Simulation summary

Si2=N• dangling bond near the Si3N4/polar GaN interfaces, 2.4 Å into the amorphous Si3N4 from interface 2, the N face, (000-1), of GaN against Si3N4, total charge 0, reaction: N-H + H′2 → N-H′ + HH′ | RPBE (remark: one path at one site in one model; an end point may not be fully relaxed; the path dips below its start; not checked against measurements) | reaction energy (negative = exothermic): 0.00 eV
O-vacancy defect near the interface of an amorphous SiO2 film on amorphous InGaZnO4, 5.5 Å into the amorphous SiO2 from interface 1, total charge +1, reaction: among the atoms of Si-H-Si, a step that breaks O-Si and Si-H and forms In-O, O-H and Si-Si | HSE06 (remark: one path at one site in one model; not checked against measurements) | reaction energy (negative = exothermic): 1.48 eV
a Si dangling bond (backed by two O and one Ge) near the interface of SiO2 on Ge(001), 1.1 Å into the amorphous SiO2 from interface 2, total charge 0, reaction: Si-H → bare Si + H in a nearby bond | HSE06 (remark: one path at one site in one model; this method missed its lab check) | reaction energy (negative = exothermic): 2.51 eV
O-vacancy defect near the interface of an amorphous HfO2 film on amorphous InGaZn4O7, 0.2 Å into the amorphous HfO2 from interface 1, total charge 0, reaction: the O vacancy + H2 → 2 H on its cations | HSE06 (remark: one path at one site in one model; not checked against measurements) | reaction energy (negative = exothermic): -1.57 eV
near-interface arsenic dangling bond (backed by two gallium atoms and one aluminum atom) in a stack of Al2O3 on arsenic-terminated GaAs(001), 1.0 Å into the GaAs from interface 2, the lower As-terminated (001) face of GaAs against Al2O3, total charge 0, reaction: As• + H2O → As-OH + H | RPBE (remark: one path at one site in one model; the released atom ends up bonded, not free; an end point may not be fully relaxed; the path dips below its start; the reactants have a lower arrangement; the products have a lower arrangement; not checked against measurements) | reaction energy (negative = exothermic): 1.13 eV
V_O near the orthorhombic HfO2(100)/amorphous SiO2 interface, 0.7 Å into the orthorhombic HfO2 from interface 1, total charge 0, reaction: among the atoms of the O vacancy + H2, a step that breaks O-Si and forms Hf-O and Hf-H | r2SCAN+rVV10 (remark: one path at one site in one model; the start was held apart, and is no minimum; not checked against measurements) | reaction energy (negative = exothermic): -1.20 eV
Si-centred dangling bond with O₂Si back-bonds near the interface of SiO2 grown on Si(110), 1.4 Å into the amorphous SiO2 from interface 1, total charge 0, reaction: Si• + HF → Si-F + H | HISS (remark: one path at one site in one model; the released atom ends up bonded, not free; not checked against measurements) | reaction energy (negative = exothermic): -1.16 eV
vacant O site near the junction of Si4O5N2 with the (001) surface of Si, 0.3 Å into the amorphous Si4O5N2 from interface 1, total charge +1, reaction: Si-H-Si → Si-Si + H on a nearby anion | HSE06 (remark: one path at one site in one model; an end point may not be fully relaxed; the path dips below its start; the products have a lower arrangement; not checked against measurements) | reaction energy (negative = exothermic): 1.18 eV
vacant O site near the interface of the HfO2/SiO2 stack on the (001) face of Si, 1.1 Å into the amorphous HfO2 from interface 2, the first interface of SiO2 with HfO2, total charge 0, reaction: the O vacancy + H2 → 2 H on its cations | RPBE (remark: one path at one site in one model; the start was held apart, and is no minimum; the H2 is bound to the site; not checked against measurements) | reaction energy (negative = exothermic): -2.31 eV
Si2=N• dangling bond near the Si3N4/polar Al0.25Ga0.75N interfaces, 1.8 Å into the amorphous Si3N4 from interface 2, the N face, (000-1), of Al0.25Ga0.75N against Si3N4, total charge 0, reaction: among the atoms of N• + H2, a step that breaks N-H and N-H and forms N-Si, N-H and Si-H | LC-ωPBE (remark: one path at one site in one model; the dangling bond's spin starts on another atom; the products have a lower arrangement; not checked against measurements) | reaction energy (negative = exothermic): 2.19 eV
a Ga dangling bond (backed by three N) near the interface of SiO2 on the polar faces of GaN, 0.7 Å into the GaN from interface 1, the Ga face, (0001), of GaN against SiO2, total charge 0, reaction: among the atoms of Ga• + HCl, a step that breaks O-H and forms Ga-Cl | HISS (remark: one path at one site in one model; an end point may not be fully relaxed; the end is hardly a minimum; the products have a lower arrangement; not checked against measurements) | reaction energy (negative = exothermic): 1.06 eV
O-vacancy defect near the interface of an amorphous Al2O3 film on amorphous SiO2, 0.5 Å into the amorphous SiO2 from interface 1, total charge +1, reaction: H in the O vacancy → the vacancy + H on a nearby anion | HSE06 (remark: one path at one site in one model; the products have a lower arrangement; not checked against measurements) | reaction energy (negative = exothermic): 1.38 eV
defect-free O site near the all-amorphous interface of Al2O3 on In3GaZn2O8, 6.8 Å into the amorphous In3GaZn2O8 from interface 1, total charge +1, reaction: O-H → H on another O, sought towards the channel's middle | HISS (remark: one path at one site in one model; the start is hardly a minimum; the products have a lower arrangement; not checked against measurements) | reaction energy (negative = exothermic): -0.12 eV
a C dangling bond (backed by three Si) near the interface of SiO2 on the polar faces of 4H-SiC, 0.8 Å into the 4H-SiC from interface 2, the C face, (000-1), of 4H-SiC against SiO2, total charge +1, reaction: among the atoms of C-H + H on an anion, a step that breaks C-H and C-H and forms H-H | HISS (remark: one path at one site in one model; the same calculation in HSE06 missed its lab check) | reaction energy (negative = exothermic): 2.19 eV
a regular Al-O bond near the interface of amorphous Al2O3 on amorphous InGaZn4O7, 2.9 Å into the amorphous Al2O3 from interface 1, total charge 0, reaction: Al-O + H2O → Al-OH + H-O | RPBE (remark: one path at one site in one model; the bonds that change differ from those named; not checked against measurements) | reaction energy (negative = exothermic): 0.59 eV
vacant O site near the junction of Al2O3 with the (001) surface of Si, 0.2 Å into the amorphous Al2O3 from interface 1, the upper (001) face of Si against Al2O3, total charge 0, reaction: among the atoms of the O vacancy + H2, a step that breaks Si-Si, Al-O, O-Al, O-Al and H-H and forms Si-H, Si-H, Si-H and Al-H | HISS (remark: one path at one site in one model; not checked against measurements) | reaction energy (negative = exothermic): 0.61 eV
a regular Si-Si bond near the interface of SiO2 on Si0.5Ge0.5(001) strained to Si, 1.6 Å into the Si0.5Ge0.5 from interface 1, total charge 0, reaction: among the atoms of Si-Si + H2O, a step that breaks Si-Si and O-H and forms Si-O, Si-H and Si-O | HISS (remark: one path at one site in one model; not checked against measurements) | reaction energy (negative = exothermic): 0.34 eV
V_O near the orthorhombic Hf0.5Zr0.5O2(100)/amorphous SiO2 interface, 5.0 Å into the amorphous SiO2 from interface 1, total charge 0, reaction: Si-Si + H2O → Si-OH + H-Si | RPBE (remark: one path at one site in one model; may include a change elsewhere in the stack; the products have a lower arrangement; the start differs between HSE06 and r2SCAN; not checked against measurements) | reaction energy (negative = exothermic): -1.04 eV
dangling bond on an N atom bonded to two Ga atoms and one Al atom close to the Al0.25Ga0.75N(0001)/Al2O3 interface, 1.1 Å into the Al0.25Ga0.75N from interface 2, the N face, (000-1), of Al0.25Ga0.75N against Al2O3, total charge 0, reaction: N• + H2 → N-H + H | HSE06 (remark: one path at one site in one model; the start was held apart, and is no minimum; not checked against measurements) | reaction energy (negative = exothermic): -0.61 eV
As dangling bond (backed by one Al, one Ga and one In) near the interface of Al2O3 on As-terminated In0.5Ga0.5As(001), 1.1 Å into the In0.5Ga0.5As from interface 1, the upper As-terminated (001) face of In0.5Ga0.5As against Al2O3, total charge 0, reaction: among the atoms of As• + HF, a step that breaks F-H and forms As-H | r2SCAN (remark: one path at one site in one model; not checked against measurements) | reaction energy (negative = exothermic): -0.73 eV
trivalent Ge center back-bonded to two Ge atoms and one O atom near the Ge(001)/GeO2 interface, 0.9 Å into the Ge from interface 1, total charge 0, reaction: Ge-H + H′2 → Ge-H′ + HH′ | HSE06 (remark: one path at one site in one model; an end point may not be fully relaxed; not checked against measurements) | reaction energy (negative = exothermic): -0.19 eV
silicon dangling bond back-bonded to three carbon atoms near the interface of Al2O3 with the (0001) face of 4H-SiC, 0.8 Å into the 4H-SiC from interface 1, the Si face, (0001), of 4H-SiC against Al2O3, total charge 0, reaction: Si• + HF → Si-F + H | r2SCAN (remark: one path at one site in one model; not checked against measurements) | reaction energy (negative = exothermic): 0.12 eV
dangling bond on an N atom bonded to two Si, near the Si2N2O–Si(001) interface, 0.9 Å into the amorphous Si2N2O from interface 1, total charge +1, reaction: among the atoms of N-H + H on an anion, a step that breaks Si-H, Si-Si, Si-H and N-H and forms Si-Si, Si-N and H-H | HSE06 (remark: one path at one site in one model; an end point may not be fully relaxed; the path dips below its start; not checked against measurements) | reaction energy (negative = exothermic): 0.13 eV
regular Hf-O bond near the interface of HfO2 on Si(001), 1.7 Å into the amorphous HfO2 from interface 1, the upper (001) face of Si against HfO2, total charge 0, reaction: among the atoms of Hf-O + H2, a step that breaks Si-O and H-H and forms Si-H, O-Hf and O-H | RPBE (remark: one path at one site in one model; an end point may not be fully relaxed; the path dips below its start; not checked against measurements) | reaction energy (negative = exothermic): 1.32 eV